formula  space group  functional  remark  result
CsAg5Te3  P42/mnm  r²SCAN+rVV10 shifted to the HSE06 gap  -  refractive index n (λ → ∞) 3.13; ε∞ 9.81; n(589 nm) 3.42; optical birefringence (λ → ∞) 0.072; Δn at 589 nm 0.212; direct absorption edge (α = 1 μm⁻¹) 0.79 eV
Ra3Tc2O8  R-3m  r²SCAN shifted to the HSE06 gap  -  refractive index n (λ → ∞) 2.02; ε∞ 4.09; n(589 nm) 2.10; optical birefringence (λ → ∞) 0.030; Δn at 589 nm 0.032; Abbe value 12
NaAgF4  I4/mcm  r²SCAN shifted to the HSE06 gap  -  refractive index n (λ → ∞) 1.70; ε∞ 2.89; n(589 nm) 1.75; optical birefringence (λ → ∞) 0.159; Δn at 589 nm 0.181; Abbe value 19
Rb2RaCd2O4  C2/m  r²SCAN shifted to the HSE06 gap  -  refractive index n (λ → ∞) 1.88; ε∞ 3.52; n(589 nm) 1.95; optical birefringence (λ → ∞) 0.168; Δn at 589 nm 0.193; direct absorption edge (α = 1 μm⁻¹) 2.71 eV
CsH3P2O7·H2O  P-1  r²SCAN shifted to the HSE06 gap  -  refractive index n (λ → ∞) 1.52; ε∞ 2.30; n(589 nm) 1.52; optical birefringence (λ → ∞) 0.035; Δn at 589 nm 0.036; Abbe value 86
CdI2-type TiCl2  P-3m1  r²SCAN+U+rVV10 shifted to the HSE06 gap  -  refractive index n (λ → ∞) 1.90; ε∞ 3.60; n(589 nm) 1.97; optical birefringence (λ → ∞) 0.148; Δn at 589 nm 0.230; Abbe value 11
Fr2PtCl6  Fm-3m  r²SCAN+rVV10 shifted to the HSE06 gap  -  refractive index n (λ → ∞) 1.88; ε∞ 3.55; n(589 nm) 1.94; Abbe value 20; direct absorption edge (α = 1 μm⁻¹) 3.76 eV; calculated optical absorption onset relative to Eg 0.38 eV
elpasolite Cs2NaErCl6  -  r²SCAN+rVV10 shifted to the HSE06 gap  4f levels left out  refractive index n (λ → ∞) 1.68; ε∞ 2.82; n(589 nm) 1.70; Abbe value 47; direct absorption edge (α = 1 μm⁻¹) 6.89 eV; calculated optical absorption onset relative to Eg 0.18 eV
SrZnHf2N4  Cmcm  r²SCAN shifted to the HSE06 gap  -  refractive index n (λ → ∞) 2.68; ε∞ 7.16; n(589 nm) 2.97; optical birefringence (λ → ∞) 0.139; Δn at 589 nm 0.373; direct absorption edge (α = 1 μm⁻¹) 2.10 eV
NaLiMn(CO3)(PO4)  P21  r²SCAN+U shifted to the HSE06 gap  -  refractive index n (λ → ∞) 1.68; ε∞ 2.82; n(589 nm) 1.73; optical birefringence (λ → ∞) 0.172; Δn at 589 nm 0.216; Abbe value 11
Na8TiAs4  Fd-3m  r²SCAN shifted to the HSE06 gap  -  refractive index n (λ → ∞) 2.61; ε∞ 6.82; n(589 nm) 3.44; direct absorption edge (α = 1 μm⁻¹) 1.89 eV; calculated optical absorption onset relative to Eg 0.12 eV; direct absorption edge (α = 10 μm⁻¹) 2.02 eV
IrF4  P212121  r²SCAN shifted to the HSE06 gap  -  refractive index n (λ → ∞) 2.07; ε∞ 4.27; n(589 nm) 2.56; optical birefringence (λ → ∞) 0.132; Δn at 589 nm 0.379; direct absorption edge (α = 1 μm⁻¹) 2.20 eV